Ba2CuIrO6 (space group I4/mmm) was studied in DFT-r2SCAN, where its largest atomic moment equals 1.11 μB, its magnetisation equals 0.00 T, its size of the spin polarisation at Fermi level equals 0.0 % and its lead of parallel spins over the best other order equals -9 meV per magnetic atom.
Within DFT-r2SCAN, Sc3Mn3SiP2 (space group P-62m) is found to have a largest atomic moment of 3.09 μB, a magnetisation of 0.66 T, a size of the spin polarisation at Fermi level of 16 % and a lead of parallel spins over the best other order of 28 meV per magnetic atom.
GdCd4In (space group F-43m) was studied in DFT-r2SCAN, where its largest atomic moment equals 7.34 μB, its magnetisation equals 0.00 T, its size of the spin polarisation at Fermi level equals 0.0 % and its lead of parallel spins over the best other order equals -16 meV per magnetic atom.
Within r2SCAN+U, Cs2CaCoO4 (space group I-4) (remark: the magnetic order is undecided) is found to have a largest atomic moment of 3.02 μB, a magnetisation of 0.00 T and a lead of parallel spins over the best other order of 0.0 meV per magnetic atom.
BaSrRu2O6 (space group P4/mmm) was studied in DFT-r2SCAN, where its largest atomic moment equals 1.19 μB and its lead of parallel spins over the best other order equals 18 meV per magnetic atom.
Cs2NaOsO6 (space group Fmm2) was studied in DFT-r2SCAN (remark: the magnetic order is undecided), where its largest atomic moment equals 0.81 μB, its magnetisation equals 0.00 T and its lead of parallel spins over the best other order equals 0.0 meV per magnetic atom.
vanadium oxydichloride (VOCl2) (space group Imm2) was studied in r2SCAN+U, where its largest atomic moment equals 0.72 μB, its magnetisation equals 0.00 T and its lead of parallel spins over the best other order equals -1 meV per magnetic atom.
Within DFT-r2SCAN, FeGa3O6 (space group Pm) is found to have a largest atomic moment of 3.83 μB, a magnetisation of 0.00 T and a lead of parallel spins over the best other order of -162 meV per magnetic atom.
MnCrTe2 (space group P-3m1) was studied in r2SCAN+rVV10, where its largest atomic moment equals 4.32 μB, its magnetisation equals 0.00 T, its size of the spin polarisation at Fermi level equals 0.0 % and its lead of parallel spins over the best other order equals -29 meV per magnetic atom.
Within DFT-r2SCAN, Ca6HgPbO2 (space group Fm-3m) is found to have a largest atomic moment of 0.23 μB, a magnetisation of 0.00 T, a size of the spin polarisation at Fermi level of 0.0 % and a lead of parallel spins over the best other order of -14 meV per magnetic atom.
Within DFT-r2SCAN, Sr2CuMnO5 (space group P42/mmc) is found to have a largest atomic moment of 2.58 μB, a magnetisation of 0.00 T, a size of the spin polarisation at Fermi level of 0.0 % and a lead of parallel spins over the best other order of -36.6 meV per magnetic atom.
Ag2EuSiSe4 (space group I222) was studied in r2SCAN+rVV10 (remark: the magnetic order is undecided), where its largest atomic moment equals 6.91 μB, its magnetisation equals 0.00 T and its lead of parallel spins over the best other order equals -1 meV per magnetic atom.